crystal, functional, log10 of the specific contact resistance in Ω cm²
"As-on-Si substitution with 7 Ti and 2 Si neighbours in the film of the a-Ti₀.₅₀Si₀.₅₀-on-Si contact (site 8, sample 15)", "a tunnelling model on r²SCAN (our DFT code, on VASP's structure)", -9.18